formula, space group, case, theory, remark, result
LuCu4Ga, Cmmm, -, PET-OMAD-S (machine-learned potential), -, Hill shear modulus 48.42 GPa; polycrystalline Young's modulus (Hill) 127.0 GPa; Poisson's ratio νH in the Hill approximation 0.311; polycrystalline P-wave velocity 4.293 km/s; vt (polycrystal) 2.249 km/s; ΘD (elastic) 307.7 K
VCr3B2, Fmm2, -, PET-OMat-S (machine-learned potential), -, maximum zone-centre phonon frequency ω_max of the modelled cell 637.4 cm⁻¹
trigonal ZrSi2C3, "P3m1, no. 156", -, DFT (PBEsol), -, average volume per atom 12 Å³/atom
tetragonal SnSrS2, "P4/mmm, no. 123", -, PET-OMAD-S (machine-learned potential), -, formation energy -1.3 eV/atom
tetragonal Ru2ZrHfSb2, "P-4m2, no. 115", -, r²SCAN+SOC, -, density of states N(E) averaged over approximately EF ± 0.2 eV 1.244 states/eV per atom
tetragonal Pt2FeMg, "P4/mmm, no. 123", "(001) biaxial strain, ε = +1%", hybrid DFT (HSE06), without LO-TO splitting, highest optical phonon frequency at Γ 301 cm⁻¹
monoclinic SO3, "P21/c, no. 14", "(010) biaxial strain, ε = +3%", PET-OMAD-S+D3(BJ) (machine-learned potential), -, lowest Γ-point phonon frequency excluding acoustic modes (imaginary reported as negative) 34.94 cm⁻¹
PdPtNi2GeSi, P4mm, -, hybrid DFT (HSE06), -, lowest Γ-point phonon frequency excluding acoustic modes (imaginary reported as negative) 98.21 cm⁻¹
tetragonal SnZnAu2Sr, "I-4m2, no. 119", -, DFT (PBEsol), -, bulk modulus B0 73 GPa
rhombohedral NiW3Ta2, "R-3m, no. 166", -, hybrid DFT (HSE06), doubtful: it includes the strain energy of another functional's geometry, formation energy 0.1 eV/atom
monoclinic Be2Si2P3Bi, "C2, no. 5", -, TASK, -, harmonic mean of the directional hole effective masses 0.295 m_e
Ru7Pt, P-6m2, -, r²SCAN+SOC, -, theoretical electronic band gap 0.0 eV